We ran HSE06 on r2SCAN geometries on an O atom (bonded to 2 In and 1 Ga; 1.79 Å from the defect) at interstitial H (charge -1; as a hydroxyl; nearest metals In at 2.6 Å, In at 2.6 Å, In at 2.7 Å, Ga at 3.1 Å and In at 3.1 Å) in a-In–Ga–Zn–O with cation ratio In:Ga:Zn = 4:1:1 (remark: such values missed their lab check; a learned potential made the glass; metals trap two of the electrons, and in HSE06 such forms are almost never as stable as charge +1; includes a lasting rearrangement of the glass) and found that its quadrupole coupling C_Q of ¹⁷O is -4.40 MHz.
We ran hybrid DFT (HSE06) on an O vacancy with added H near the interface of amorphous ZrO2 on amorphous Al2O3 (1.9 Å into the amorphous Al2O3 from interface 1) (remark: one site in one model; shallow levels aren't counted; the passivant doesn't stay bonded at the defect; includes a wider rearrangement of the stack) and found that its stable charge with the Fermi level at the VBM of amorphous ZrO2 is 3 e and its stable charge with the Fermi level at the CBM of amorphous ZrO2 is 1 e.
We ran HSE06-D3(BJ)//r2SCAN+rVV10 on the ligand transfer F* + SiCl2(CH3)2 → Cl* + SiFCl(CH3)2, which hands Cl to a top Sc atom (originally bonded to 6 F) on ScF3(100) at its sixfold site (1.62 nm² cell) (remark: not checked against measurements; other bonds change too) and found that its reaction energy (from the separated reactants to the separated products) is -0.28 eV, its reaction energy (from the separated reactants to the adsorbed products, before desorption) is -1.27 eV and its desorption energy of the gaseous product is 1.00 eV.
We ran DFT (r2SCAN) on an ordered alloy with Be substituting for 1 of 16 Ge atoms in germanium (Ge) (Fd$\bar{3}$m, #227) (R3m Ge$_{15}$Be cell, zero net charge, [111] tensile loading, transverse and shear stresses relaxed) and found that its strain energy (at 1% tensile strain) is 0.9 meV/atom, its strain energy (at 2.5% tensile strain) is 5.5 meV/atom, its strain energy (at 5% tensile strain) is 20.2 meV/atom, its strain energy (at 7.5% tensile strain) is 43.1 meV/atom, its strain energy (at 10% tensile strain) is 74.3 meV/atom and its strain energy (at 12.5% tensile strain) is 112.7 meV/atom.
When MoF$_6$ on clean Ni(111) (intact molecule, surface coverage 1.20 nm^-2) is calculated with r2SCAN+rVV10, the net Bader charge on the adsorbate is -0.99 e, the work function change on adsorption is 0.96 eV and the magnitude of the adsorbate's Hirshfeld spin moment is 1.11 μB.
We ran HSE06 on r2SCAN+rVV10 geometries on Janus monolayer PbGeSe$_2$ of SnS type with Ge–Se in the top sublayer and Pb–Se in the bottom sublayer (coherent polarization reversal at fixed lattice) (remark: not checked against measurements; not at this method's own saddle) and found that its switching barrier is 150.74 meV per 4-atom cell.
We ran r2SCAN+rVV10 on r2SCAN geometries on an extra bismuth atom in porous organosilicate glass (SiCOH) with a 2:3 methyl-to-Si ratio (q = -1, E$_F$ = E$_g$/2 above the VBM, average of the lowest-energy sites of all cells) (remark: not checked against measurements; the glass is a bond-switching model) and found that its solution energy (against bulk Bi) is 4.08 eV and its solution energy (against a free Bi atom) is 1.54 eV.
When lone rhenium atom on a free-standing one-layer 1H-MoSe$_2$ membrane with a small pore of two neighbouring missing Se columns is calculated with r2SCAN+rVV10 (remark: not checked against measurements; the saddle is unconfirmed; leaving the opening costs more), the barrier to pass through the sheet from where it lands is 0.75 eV.
When a regular Si-Si bond with added 2 H near the interface of Si4O5N2 on Si(001) (1.0 Å into the Si from interface 1) is calculated with DFT (r2SCAN) (remark: one site in one model; a metastable level in HSE06; its rebonding leaves an atom further out short of a bond; the defect moves or rebonds away from this site; the same calculation in HSE06 missed its lab check), the transition level above valence band of Si (+2/+1) is 0.31 eV.
We ran r2SCAN+rVV10 on a near-interface Si dangling bond with three Si back-bonds at HfO$_2$/Si(001) (0.7 Å into the Si from interface 2, the lower (001) face of Si against HfO2, total charge 0, reaction: Si• + H2S → Si-SH + H) (remark: one path at one site in one model; a route with other bond changes is lower; the released atom ends up bonded, not free; the reactants have a lower arrangement; not checked against measurements) and found that its forward barrier is 0.20 eV.
We ran TASK on r2SCAN+rVV10 geometries on a shorted capacitor of wurtzite Al0.86B0.14N (0001) between W-ended WN(0001) electrodes (8 cation planes thick, ordered alloy with zigzag chains of the rarer cation, NiAs-type WN strained to fit the film, single domain) (remark: the same calculation in HSE06 missed its lab check; the electrode is strained by up to 5.5%; an interface reacted) and found that its electron barrier (interface that the polarization points away from) is 2.92 eV, its electron barrier (interface that the polarization points toward) is 3.21 eV, its hole barrier (interface that the polarization points away from) is 3.21 eV and its hole barrier (interface that the polarization points toward) is 2.92 eV.
We ran hybrid DFT (HSE06) on substitutional Ru on the Zr site (Ru$_{Zr}$) in monoclinic zirconia (P2$_1$/c, #14) (charge 0, spin 1, about C1 symmetry, nucleus: O with 1 Ru at 2.02 Å and 2 Zr at 2.12 to 2.18 Å, 2.02 Å from the atom with the most spin) and found that its isotropic ¹⁷O hyperfine coupling a is -1.31 MHz, its axial ¹⁷O hyperfine coupling b (A∥ = a + 2b) is -5.51 MHz, its quadrupole coupling eQVzz/h of ¹⁷O is -4.99 MHz, its field-gradient asymmetry η is 0.22, its net spin on the atom (in its Voronoi cell) is 0.052 electrons and its net p spin on the atom (in its PAW sphere) is 0.034 electrons.
When the reaction AlH(acac)* → AlH* + acac* on Al/Cu-terminated η2-CuAl(001) (axes b < c < a) (acac: acetylacetonate) is calculated with rev-vdW-DF2 (remark: this method puts whole depositions too far uphill), the reaction energy (each species adsorbed separately) is 0.89 eV.
When the substitutional-interstitial Mo-N pair (Mo on the Ru site) in ruthenium (Ru) (P6$_3$/mmc, #194) (supercell of 96 sites, pair distance 2.02 Å, 4 shared host neighbours, N with 5 neighbouring Ru) is calculated with RPBE on rescaled r2SCAN geometries (remark: not checked against measurements), the binding energy (positive if they attract) is 0.391 eV.
When a Zn atom (bonded to 4 O at 1.94 to 2.04 Å) in a-In–Ga–Zn–O with cation ratio In:Ga:Zn = 1:3:6 (quenched sample no. 7, free of defects) is calculated with HSE06 on r2SCAN geometries (remark: such values missed their lab check; a learned potential made the glass), the quadrupole coupling C_Q of ⁶⁷Zn is 22.9 MHz.
When an ordered monolayer of the phosphonic acid C6H7O3P (R-PO(OH)2 → RPO3H* + ½ H2, R = phenyl) on (111) face of bare rhodium (Γ = 4.6 molecules nm⁻², 2/cell) is calculated with BEEF-vdW on rev-vdW-DF2 geometries (remark: this kind of calculation missed its lab check; such changes were mostly too negative), the change in work function on coating is -2.16 eV.
When the reaction Ru(chd)(CO)3* → Ru(chd)(CO)2* + CO* on Al-terminated RuAl(100) precovered with 22.3 Ru per nm² (1.61 nm² cell, chd: 1,3-cyclohexadiene) is calculated with rev-vdW-DF2 (remark: the barrier may be too high, as the path starts above the reactants' lowest state; the search may have missed a lower arrangement of the layer), the Ru-C distance in the transition state (breaking bond) is 2.77 Å, the magnitude of the transition state's imaginary frequency (rigid slab) is 41 cm-1, the net Bader charge on the adsorbate in the transition state is -1.22 e and the zero-point correction to the forward barrier is 0.01 eV.
When the reaction SbH3(g) → SbH2* + H* (dissociative adsorption; SbH2 goes to the Ga atom and H to the P atom) at two bonded surface atoms (bare Ga and bare P) on bare (110) face of GaP (computational cell spanning 1.25 nm^2) is calculated with r2SCAN+rVV10, the Sb-Ga distance at the transition state (a bond that the reaction forms) is 2.69 Å, the H-P distance at the transition state (a bond that the reaction forms) is 1.78 Å, the Sb-H distance at the transition state (a bond that the reaction breaks) is 1.96 Å and the lower bound on the transition state's imaginary frequency is 803 cm-1.
When an O atom (bonded to 1 Ga and 3 Zn; to 1 Ga and 2 Zn without the defect; 3.16 Å from the defect) at interstitial H (charge -1; as H on metal; nearest metals Zn at 1.6 Å, Zn at 1.6 Å, Ga at 2.7 Å, Ga at 3.0 Å and Ga at 3.4 Å) in amorphous Ga-Zn oxide (Ga:Zn = 1:1) is calculated with DFT (r2SCAN) (remark: not checked against measurements; a learned potential made the glass; usually not the lowest form at this charge; includes a lasting rearrangement of the glass; without the cell's charged background, about 0.2 eV higher per unit of positive charge; with the core hole its sign may differ), the initial-state O 1s binding-energy shift (relative to its element's mean in the defect-free film) is -0.06 eV and the initial-state O 1s binding-energy shift (relative to the same atom without the defect) is 0.18 eV.
When amorphous Ru$_{36}$Al$_{54}$O$_{10}$ (a-Ru$_{36}$Al$_{54}$O$_{10}$) (melt-and-quench method) is calculated with DFT (PBEsol) (remark: its elements have begun to separate, so it may depend on the cell's size; a learned potential made the glass), the density is 6.22 g/cm³.
We ran hybrid DFT (HSE06) on O-vacancy defect near the interface of an amorphous HfO$_2$ film on amorphous SiO$_2$ (model #2) (5.3 Å into the amorphous SiO2 from interface 1, total charge 0, reaction: Si-Si + H2O → Si-OH + H-Si) (remark: one path at one site in one model; not checked against measurements) and found that its energy of the initial state relative to the neutral site alone and H2O in the gas is -0.06 eV, its energy of the transition state relative to the neutral site alone and H2O in the gas is 0.93 eV and its energy of the final state relative to the neutral site alone and H2O in the gas is -1.76 eV.
We ran RPBE//r2SCAN+rVV10 on the reaction O(surface) + 1/2 S2(g) → S(surface) + 1/2 O2(g) on initially bare tetragonal SrTiO3(001), SrO-ended, after replacing 14.9 O per nm² by S (1.21 nm² cell) (remark: not checked against measurements; a rebuilt layer, which a real surface needn't reach; the slab may be too thin) and found that its mean reaction energy (from zero up to this coverage) is 1.83 eV.
When the reaction Mo((CH3)3CN)2Cl2* → Mo((CH3)3CN)2Cl* + Cl* on Mo(110) precovered with 24.0 B per nm² (1.75 nm² cell) is calculated with optB88-vdW//rev-vdW-DF2 (remark: the same calculation in rev-vdW-DF2 missed its lab check on clean surfaces' barriers; an adsorbed state may be short-lived; the barrier may be far too high, as the path may not begin at the reactant's lowest pose; the search may have missed a lower arrangement of the layer; no saddle was found on the path), the energy of the proposed path's top above the adsorbed reactant is 0.95 eV.
When an In atom (bonded to 6 O; 3.69 Å from the defect) at interstitial H (charge -1; as a hydroxyl; nearest metals In at 2.6 Å, In at 2.7 Å, In at 3.2 Å, In at 3.2 Å and In at 3.4 Å) in non-crystalline In-Zn oxide of metal composition In:Zn = 1:1 is calculated with DFT (r2SCAN) (remark: such values missed their lab check, which had only other elements; a learned potential made the glass; it may ionize in a larger cell; metals trap two of the electrons, and in HSE06 such forms are almost never as stable as charge +1), the quadrupole coupling C_Q of ¹¹⁵In is -202 MHz and the field-gradient asymmetry η is 0.37.